CuAgCa in P4/nmm
functional: MACE-MPA-0 (machine-learned potential)
elastic stiffness constant C44: 24.48 GPa
Poisson's ratio νH in the Hill approximation: 0.314
polycrystalline P-wave velocity: 3.591 km/s
vt (polycrystal): 1.871 km/s
Debye temperature ΘD from the average sound velocity: 223.0 K

Sc2Cu2GeSn in P3m1
functional: PET-OMAD-S (machine-learned potential)
elastic stiffness constant C44: 73.21 GPa
Poisson's ratio νH in the Hill approximation: 0.231
polycrystalline P-wave velocity: 5.295 km/s
vt (polycrystal): 3.131 km/s
Debye temperature ΘD from the average sound velocity: 400.2 K

ZrLi4S4 in I-42m
functional: PET-OMAD-S+D3(BJ) (machine-learned potential)
elastic stiffness constant C44: 10.35 GPa
Poisson's ratio νH in the Hill approximation: 0.310
polycrystalline P-wave velocity: 4.596 km/s
vt (polycrystal): 2.411 km/s
Debye temperature ΘD from the average sound velocity: 296.2 K

SnSrAg2Cl6 in R3
functional: PET-MAD-S 1.6 (machine-learned potential)
elastic stiffness constant C44: 7.33 GPa
Poisson's ratio νH in the Hill approximation: 0.415
polycrystalline P-wave velocity: 3.132 km/s
vt (polycrystal): 1.195 km/s
Debye temperature ΘD from the average sound velocity: 133.3 K

In2AgAsSe2 in I-4m2
functional: PET-OMat-S (machine-learned potential)
elastic stiffness constant C44: 23.13 GPa
Poisson's ratio νH in the Hill approximation: 0.329
polycrystalline P-wave velocity: 3.548 km/s
vt (polycrystal): 1.792 km/s
Debye temperature ΘD from the average sound velocity: 194.1 K

HgLiKSe2 in I-4m2
functional: PET-OMAD-S (machine-learned potential)
elastic stiffness constant C44: 4.44 GPa
Poisson's ratio νH in the Hill approximation: 0.321
polycrystalline P-wave velocity: 2.618 km/s
vt (polycrystal): 1.343 km/s
Debye temperature ΘD from the average sound velocity: 153.2 K

Al5PAs4 in I-4m2
functional: GFN1-xTB (tight binding)
elastic stiffness constant C44: 40.04 GPa
Poisson's ratio νH in the Hill approximation: 0.309
estimated Vickers hardness (empirical correlation): 4.481 GPa
polycrystalline P-wave velocity: 5.473 km/s
vt (polycrystal): 2.879 km/s
Debye temperature ΘD from the average sound velocity: 344.2 K

GaCuPdMg in F-43m
functional: rVV10+SOC
elastic stiffness constant C44: 55.01 GPa
Poisson's ratio νH in the Hill approximation: 0.374

AlZnIrTi in F-43m
functional: GGA-PBEsol
elastic stiffness constant C44: 119.0 GPa
Poisson's ratio νH in the Hill approximation: 0.377

MgZrO3 in R-3c
functional: GGA-PBEsol
elastic stiffness constant C44: 84.00 GPa
Poisson's ratio νH in the Hill approximation: 0.301
polycrystalline P-wave velocity: 8.021 km/s
vt (polycrystal): 4.281 km/s
Debye temperature ΘD from the average sound velocity: 622.5 K

GeGaAsS in P3m1
functional: PET-OMAD-S+D3(BJ) (machine-learned potential)
elastic stiffness constant C44: 22.40 GPa
Poisson's ratio νH in the Hill approximation: 0.217

CdZn4S4Se in R3m
functional: Stillinger-Weber (force field)
elastic stiffness constant C44: 26.32 GPa
Poisson's ratio νH in the Hill approximation: 0.334
polycrystalline P-wave velocity: 5.215 km/s
vt (polycrystal): 2.603 km/s
Debye temperature ΘD from the average sound velocity: 313.9 K

AlWTaTi in P4mm
functional: PET-OMat-S (machine-learned potential)
elastic stiffness constant C44: 90.31 GPa
Poisson's ratio νH in the Hill approximation: 0.291
polycrystalline P-wave velocity: 4.994 km/s
vt (polycrystal): 2.711 km/s
Debye temperature ΘD from the average sound velocity: 352.8 K

Ir2La2GeSi in P4mm
functional: GGA-PBEsol
elastic stiffness constant C44: 29.97 GPa
Poisson's ratio νH in the Hill approximation: 0.253
polycrystalline P-wave velocity: 3.704 km/s
vt (polycrystal): 2.131 km/s
Debye temperature ΘD from the average sound velocity: 255.6 K

CuScMg in P-62m
functional: MACE-MPA-0 (machine-learned potential)
elastic stiffness constant C44: 43.39 GPa
Poisson's ratio νH in the Hill approximation: 0.337
polycrystalline P-wave velocity: 4.934 km/s
vt (polycrystal): 2.444 km/s
Debye temperature ΘD from the average sound velocity: 306.7 K

PbSnAlLiO6 in R3
functional: SevenNet-l3i5 (machine-learned potential)
elastic stiffness constant C44: 57.08 GPa
maximum phonon frequency at Γ (simulation cell): 619.9 1/cm
LiAlPb2O6–LiAlSn2O6 mixing energy (R3 endmembers as reference): -2.459 meV per atom
Poisson's ratio νH in the Hill approximation: 0.250
polycrystalline P-wave velocity: 5.433 km/s
vt (polycrystal): 3.136 km/s

Hg2Cd2MgSe5 in R3m
functional: PET-OMat-S (machine-learned potential)
elastic stiffness constant C44: 12.85 GPa
Poisson's ratio νH in the Hill approximation: 0.346
polycrystalline P-wave velocity: 3.278 km/s
vt (polycrystal): 1.590 km/s
Debye temperature ΘD from the average sound velocity: 171.8 K

GaSc6N7 in I4/mmm
functional: PET-OMAD-S (machine-learned potential)
elastic stiffness constant C44: 162.2 GPa
Poisson's ratio νH in the Hill approximation: 0.181
polycrystalline P-wave velocity: 9.181 km/s
vt (polycrystal): 5.732 km/s
Debye temperature ΘD from the average sound velocity: 847.0 K

Ga3In2N5 in R3m
functional: PET-OMAD-S (machine-learned potential)
elastic stiffness constant C44: 58.27 GPa
Poisson's ratio νH in the Hill approximation: 0.300
estimated Vickers hardness (empirical correlation): 10.75 GPa
polycrystalline P-wave velocity: 6.188 km/s
vt (polycrystal): 3.310 km/s
Debye temperature ΘD from the average sound velocity: 468.1 K

In2Sc2Y3N7 in I4/mmm
functional: SevenNet-l3i5 (machine-learned potential)
remark: doubtful: the cell is unstable against strain in DFT
elastic stiffness constant C44: 97.58 GPa
Poisson's ratio νH in the Hill approximation: 0.249
polycrystalline P-wave velocity: 6.942 km/s
vt (polycrystal): 4.015 km/s
Debye temperature ΘD from the average sound velocity: 557.2 K

Sr2TeI2 in P-3m1
functional: PET-MAD-S 1.6+D3(BJ) (machine-learned potential)
elastic stiffness constant C44: 8.00 GPa
Poisson's ratio νH in the Hill approximation: 0.280

Cu2Si in P-62m
functional: MACE-MPA-0 (machine-learned potential)
elastic stiffness constant C44: 21.32 GPa
Poisson's ratio νH in the Hill approximation: 0.380
polycrystalline P-wave velocity: 4.869 km/s
vt (polycrystal): 2.142 km/s
Debye temperature ΘD from the average sound velocity: 311.7 K

Ga3B4As7 in R3m
functional: PET-OMat-S (machine-learned potential)
elastic stiffness constant C44: 52.66 GPa
Poisson's ratio νH in the Hill approximation: 0.227
estimated Vickers hardness (empirical correlation): 8.820 GPa
polycrystalline P-wave velocity: 5.665 km/s
vt (polycrystal): 3.369 km/s
Debye temperature ΘD from the average sound velocity: 424.5 K

Zn2AgBa in R-3m
functional: PET-OMAD-S (machine-learned potential)
elastic stiffness constant C44: 8.35 GPa
Poisson's ratio νH in the Hill approximation: 0.351
polycrystalline P-wave velocity: 3.045 km/s
vt (polycrystal): 1.458 km/s
Debye temperature ΘD from the average sound velocity: 167.9 K